DFT results

TiF3 (Pm-3m), Hf substituting for Ti, 1 in 8 by DFT-PBEsol → substitution energy -0.2 eV
NbO (niobium(II) oxide) (Pm-3m, cubic), Gd incorporated on the Nb sublattice, 1/12 substitution by DFT-r2SCAN (remark: doubtful) → substitution energy -0.2 eV